Calculated properties

Y2Sc4Se9 (P-3c1)
functional: r2SCAN+rVV10
mean atomic volume: 25 Å3/atom

copper nickel selenide Cu<sub>2</sub>NiSe<sub>4</sub> (P-1, triclinic)
functional: DFT-r2SCAN
mean atomic volume: 18 Å3/atom

lithium magnesium chromium oxide LiMgCrO<sub>4</sub> (Cmcm, orthorhombic)
functional: r2SCAN+U
mean atomic volume: 11 Å3/atom

NaRuBr6 (P42/m)
functional: r2SCAN+rVV10
mean atomic volume: 28 Å3/atom

Hf-Ni-Cu-Al compound Hf<sub>2</sub>NiCu<sub>3</sub>Al<sub>2</sub> (P3m1, trigonal)
functional: DFT-r2SCAN
mean atomic volume: 15 Å3/atom

B2 BeRh
functional: DFT-r2SCAN
mean atomic volume: 11 Å3/atom

RbCeO(AsO4) (C2/c)
functional: DFT-r2SCAN
mean atomic volume: 17 Å3/atom

Hf-Zr-Mn compound HfZr<sub>2</sub>Mn<sub>9</sub> (P3m1, trigonal)
functional: DFT-r2SCAN
mean atomic volume: 16 Å3/atom

Th<sub>2</sub>Rb<sub>7</sub>P<sub>6</sub>Se<sub>21</sub> (P-1, triclinic)
functional: r2SCAN+rVV10
mean atomic volume: 31 Å3/atom

Zr2Pd2AlBi (#122)
functional: DFT-r2SCAN
mean atomic volume: 21 Å3/atom

NaTl2CrBr6 (P21/c)
functional: r2SCAN+U+rVV10
mean atomic volume: 29 Å3/atom

KIO<sub>2</sub>Cl<sub>2</sub> (Cmcm, orthorhombic)
functional: r2SCAN+rVV10
mean atomic volume: 25 Å3/atom

Ba-Ag-Bi compound BaAgBi<sub>2</sub> (P4/nmm, tetragonal)
functional: r2SCAN+rVV10
mean atomic volume: 32 Å3/atom

barium strontium tin oxide BaSrSnO<sub>4</sub> (Cmcm, orthorhombic)
functional: DFT-r2SCAN
mean atomic volume: 16 Å3/atom

barium gallate (Cc, monoclinic)
functional: DFT-r2SCAN
mean atomic volume: 16 Å3/atom

Hg<sub>3</sub>Sb<sub>2</sub>At<sub>2</sub> (P-1, triclinic)
functional: r2SCAN+rVV10
mean atomic volume: 34 Å3/atom

silver manganese gallium selenide Ag<sub>2</sub>MnGaSe<sub>4</sub> (I-4, tetragonal)
functional: r2SCAN+rVV10
mean atomic volume: 25 Å3/atom

sodium holmium palladium oxide NaHoPd<sub>6</sub>O<sub>8</sub> (Pm-3, cubic)
functional: DFT-r2SCAN
mean atomic volume: 12 Å3/atom

KU<sub>2</sub>P<sub>3</sub>O<sub>12</sub> (R-3c, rhombohedral)
functional: r2SCAN+U
mean atomic volume: 17 Å3/atom

IrLaPO (P4/nmm, tetragonal)
functional: DFT-r2SCAN
mean atomic volume: 17 Å3/atom

potassium ruthenium phosphide KRu<sub>2</sub>P<sub>2</sub> (I4/mmm, tetragonal)
functional: DFT-r2SCAN
mean atomic volume: 20 Å3/atom

AGGS (P1, triclinic)
functional: DFT-r2SCAN
mean atomic volume: 23 Å3/atom

cerium yttrium plutonium oxide CeY<sub>2</sub>PuO<sub>8</sub> (Pmmm, orthorhombic)
functional: r2SCAN+U
mean atomic volume: 13 Å3/atom

PbCs<sub>2</sub>Br<sub>2</sub>Cl<sub>4</sub> (I4/mmm, tetragonal)
functional: r2SCAN+rVV10
mean atomic volume: 33 Å3/atom